## otherwise pristine 2×1-reconstructed silicon (001) surface, band of the Ge-H stretch of GeH bonded to Ge and two Si (one mode per cell) at the reacting site before the step Cl* + H* → HCl(g) (at the two atoms of one dimer (Ge-Cl and Ge-H)), computational cell 2.4 nm² in area
DFT (PBEsol) results
wave number (harmonic): 2029 1/cm